{"compound": "Sr3Al2As4", "space_group": "C2/c", "system": "interstitial Al", "method": "r²SCAN+rVV10 with HSE06 band edges", "no. of unpaired e⁻ (charge +3)": 0.00, "no. of unpaired e⁻ (charge +2)": 1, "no. of unpaired e⁻ (charge +1)": 0.00, "no. of unpaired e⁻ (charge 0)": 1, "no. of unpaired e⁻ (charge -1)": 0.00, "no. of unpaired e⁻ (charge -2)": 1}
{"compound": "trigonal Sc2CF2", "space_group": "P-3m1", "system": "Fe_Sc", "method": "r²SCAN+rVV10 with HSE06 band edges", "remark": "further charges may be stable", "no. of unpaired e⁻ (charge 0)": 5, "no. of unpaired e⁻ (charge -1)": 4}
{"compound": "2H-MoSe2", "space_group": "P63/mmc", "system": "Mo vacancy", "method": "r²SCAN+rVV10 with HSE06 band edges", "remark": "The perfect crystal gains by a distortion that a defect or a carrier set off in another calculation, so it is probably unstable at 0 K, and these numbers are for the undistorted form", "no. of unpaired e⁻ (charge +1)": 3, "no. of unpaired e⁻ (charge 0)": 2, "no. of unpaired e⁻ (charge -1)": 3, "no. of unpaired e⁻ (charge -2)": 2, "no. of unpaired e⁻ (charge -3)": 1}
{"compound": "orthorhombic InGaS3", "space_group": "Cmc21", "system": "Sn_In", "method": "r²SCAN+rVV10 with HSE06 band edges", "no. of unpaired e⁻ (charge +1)": 0.00, "no. of unpaired e⁻ (charge 0)": 1, "no. of unpaired e⁻ (charge -1)": 0.00}
{"compound": "orthorhombic In2TiO5", "space_group": "Pnma", "system": "Ni_In, site 4c at 0.17 0.25 0.74", "method": "r²SCAN with HSE06 band edges", "no. of unpaired e⁻ (charge +1)": 0.00, "no. of unpaired e⁻ (charge 0)": 1, "no. of unpaired e⁻ (charge -1)": 2}
{"compound": "orthorhombic Rb2Pt3S4", "space_group": "Fmmm", "system": "Rb_Pt, site 8e at 0.25 0.25 0", "method": "r²SCAN+rVV10 with HSE06 band edges", "remark": "further charges may be stable", "no. of unpaired e⁻ (charge 0)": 1, "no. of unpaired e⁻ (charge -1)": 0.00}
{"compound": "alpha-Ga4GeO8", "space_group": "C2/m", "system": "Ga vacancy, site 4i at 0.46 0 0.28", "method": "r²SCAN with HSE06 band edges", "no. of unpaired e⁻ (charge -2)": 1, "no. of unpaired e⁻ (charge -3)": 0.00}
{"compound": "monoclinic ZnGeAsP", "space_group": "Cc", "system": "Eu_Zn", "method": "r²SCAN with HSE06 band edges", "remark": "further charges may be stable", "no. of unpaired e⁻ (charge +1)": 6, "no. of unpaired e⁻ (charge 0)": 7}
{"compound": "Tm6UO12", "space_group": "R-3", "system": "C on O's site, site 18f at 0.03 0.2 0.89", "method": "r²SCAN with HSE06 band edges", "remark": "further charges may be stable", "no. of unpaired e⁻ (charge +4)": 0.00, "no. of unpaired e⁻ (charge +3)": 1, "no. of unpaired e⁻ (charge +1)": 1}
{"compound": "Be2SnGeAs4", "space_group": "I-4", "system": "Sb on Ge's site", "method": "r²SCAN with HSE06 band edges", "no. of unpaired e⁻ (charge +1)": 0.00, "no. of unpaired e⁻ (charge 0)": 1}
{"compound": "CaMgSe2", "space_group": "R-3m", "system": "Li on Mg's site", "method": "r²SCAN with HSE06 band edges", "remark": "further charges may be stable", "no. of unpaired e⁻ (charge 0)": 1, "no. of unpaired e⁻ (charge -1)": 0.00}
{"compound": "Tm3B5O12", "space_group": "Pmna", "system": "C on O's site, site 4g at 0.25 0.34 0.25", "method": "r²SCAN with HSE06 band edges", "remark": "further charges may be stable", "no. of unpaired e⁻ (charge +4)": 0.00, "no. of unpaired e⁻ (charge +2)": 0.00, "no. of unpaired e⁻ (charge +1)": 1, "no. of unpaired e⁻ (charge 0)": 0.00, "no. of unpaired e⁻ (charge -1)": 1, "no. of unpaired e⁻ (charge -2)": 0.00}
{"compound": "K-phase YSiO2N", "space_group": "C2/c", "system": "Si vacancy, site 8f at 0.22 0.46 0.12", "method": "r²SCAN with HSE06 band edges", "remark": "further charges may be stable; By its imaginary polar vibration the perfect crystal would distort at 0 K, and these numbers are for the undistorted form", "no. of unpaired e⁻ (charge +2)": 0.00, "no. of unpaired e⁻ (charge -1)": 1, "no. of unpaired e⁻ (charge -2)": 0.00, "no. of unpaired e⁻ (charge -4)": 0.00}
{"compound": "triclinic In4Sn3O12", "space_group": "P1", "system": "O_i", "method": "r²SCAN with HSE06 band edges", "no. of unpaired e⁻ (charge +3)": 1, "no. of unpaired e⁻ (charge +2)": 0.00, "no. of unpaired e⁻ (charge +1)": 1, "no. of unpaired e⁻ (charge 0)": 0.00, "no. of unpaired e⁻ (charge -2)": 0.00}
{"compound": "orthorhombic KAuSe", "space_group": "Cmcm", "system": "V_K", "method": "r²SCAN+rVV10 with HSE06 band edges", "remark": "further charges may be stable", "no. of unpaired e⁻ (charge 0)": 1, "no. of unpaired e⁻ (charge -1)": 0.00}
{"compound": "tetragonal CaMg3SiN4", "space_group": "I41/a", "system": "V_Si", "method": "r²SCAN with HSE06 band edges", "remark": "further charges may be stable", "no. of unpaired e⁻ (charge -4)": 0.00}